r2SCAN gives rhombohedral Rb2YZn3F12 (No. 166) a real part ε_1 of the complex permittivity for 633 nm light of 1.5 and an imaginary part of the dielectric function at 633 nm of 0.34.
r2SCAN predicts that hexagonal Zr4AuC2S (No. 187) has a sulfur 3p occupation number per atom of 4.6 and a sulfur 3p band centre (filled states only, Fermi level at zero) of -5.16 eV.
r2SCAN+U predicts that orthorhombic Fe3O4 (No. 63) has a single-crystal elastic constant C44 of 77.9 GPa, a single-crystal elastic constant C55 of 47.4 GPa and a single-crystal elastic constant C66 of 72.0 GPa.
r2SCAN+rVV10 predicts that orthorhombic K2HBr (No. 62) has a CBM effective mass of 0.67 m_0.
r2SCAN+rVV10 gives K5AuO2I2 (Pbam) a potassium 3p occupation number per atom of 6.0, a mean energy of the filled potassium 3p states measured from the valence band edge of -13.89 eV, a gold 5d occupation number per atom of 9.4, a mean energy of the filled gold 5d states measured from the valence band edge of -3.15 eV, an oxygen 2p occupation number per atom of 5.2 and a mean energy of the filled oxygen 2p states measured from the valence band edge of -1.60 eV.
r2SCAN gives La5Au2Bi (I4/mcm) a closest La–Au contact distance of 3.18 angstrom and a closest La–Bi contact distance of 3.47 angstrom.
r2SCAN gives SrPdAl9 (P63/mmc) a plasma frequency ω_p of 4.22 eV, an rms band velocity at the Fermi level of 6.92 ×10⁵ m/s, a figure of merit ρ_0λ of 19.9 ×10⁻¹⁶ Ω m², a plasma frequency along the direction where it is lowest of 3.89 eV, a highest plasma frequency ω_p in any direction of 4.37 eV and a product of bulk resistivity and mean free path (ρ_0λ) along the optimal axis of 18.4 ×10⁻¹⁶ Ω m².
r2SCAN+rVV10 gives FeOCl-type ZrNCl a distance to the convex hull of 59 meV per atom, an energy of cohesion of 6.16 eV per atom and a mass density of 3.96 g/cm3.
r2SCAN+rVV10 gives K6BrCl5 (C2/m) a calculated E_gap of 5.56 eV.
r2SCAN predicts that tetragonal Ti2VAl (No. 123) has a mean Bader basin volume V_Bader of Ti of 12.9 Å³, a mean Bader basin volume V_Bader of V of 17.7 Å³ and a mean Bader basin volume V_Bader of Al of 20.2 Å³.
r2SCAN predicts that monoclinic Ag2V2O7 (No. 12) has a distance to the convex hull of 89 meV per atom, an energy of cohesion of 4.78 eV per atom and a mass density of 4.73 g/cm3.
r2SCAN gives rhombohedral Sc4Zn3In (No. 166) a plasma frequency ω_p of 3.44 eV, an rms band velocity at the Fermi level of 3.33 ×10⁵ m/s, a figure of merit ρ_0λ of 15.2 ×10⁻¹⁶ Ω m², a plasma frequency along the direction where it is lowest of 3.29 eV, a highest plasma frequency ω_p in any direction of 3.52 eV and a product of bulk resistivity and mean free path (ρ_0λ) along the optimal axis of 14.7 ×10⁻¹⁶ Ω m².
r2SCAN+rVV10 gives monoclinic MnTiSe3 (No. 11) a mean Bader basin volume V_Bader of Mn of 11.9 Å³, a mean Bader basin volume V_Bader of Ti of 10.1 Å³ and a mean Bader basin volume V_Bader of Se of 29.0 Å³.
r2SCAN + spin-orbit coupling gives monoclinic CeAg3Br7 (No. 8) a spin-splitting energy ΔE (VB) of 5 meV and a spin-splitting energy ΔE (CB) of 8 meV.
r2SCAN gives cubic Zr6Rh7Al16 (No. 225) a single-crystal elastic constant C44 of 99.9 GPa.
r2SCAN+U predicts that tetragonal Sr2LaCu3O6 (No. 123) has a calculated E_g^dir of 1.35 eV.
r2SCAN+rVV10 gives tetragonal Ba8AgBi5 (No. 82) a single-crystal elastic constant C16 of -0.3 GPa.
r2SCAN gives monoclinic SrZn(SeO3)2 (No. 14) a rigidity modulus of 18.5 GPa, a Young modulus of 46.6 GPa, a negative ratio of transverse to axial strain of 0.26, a mass density of 4.30 g/cm3, a modulus of hydrostatic compression of 29.7 GPa and an A_U of 0.96. Measurements on SrZn(SeO3)2 (phase not stated) find a density of 4.35 g/cm³ (monoclinic, calculated from X-ray cell).
r2SCAN gives Sc2MgRuC (P4/mmm) a Bader partial charge averaged over Sc sites of 1.46 e, a Bader partial charge averaged over Ru sites of -1.61 e and a Bader partial charge averaged over C sites of -1.69 e.
r2SCAN predicts that Sr2MgAu3Al4 (P-4m2) has a width of the photon-energy range with hyperbolic dispersion of 0.00 eV and an absorptive part ε_2 of the interband dielectric function averaged from 800 to 2500 nm of 29.
r2SCAN+rVV10 gives C14H20O5 (P21) a mean Bader basin volume V_Bader of C of 8.7 Å³, a mean Bader basin volume V_Bader of H of 5.6 Å³ and a mean Bader basin volume V_Bader of O of 14.3 Å³.
r2SCAN gives tetragonal Ca5Au2Sb (No. 140) a magnetic moment of 0.05 μB/atom.
HSE06 gives orthorhombic Lu2PdO4 (No. 64) a calculated E_g^dir of 2.14 eV and a calculated SOC-corrected band gap of 2.05 eV.
r2SCAN predicts that Mg17In12 (I-43m) has a N_5s(E_F) of In in states/(eV·In atom) of 0.11 and a N_5p(E_F) of In in states/(eV·In atom) of 0.37.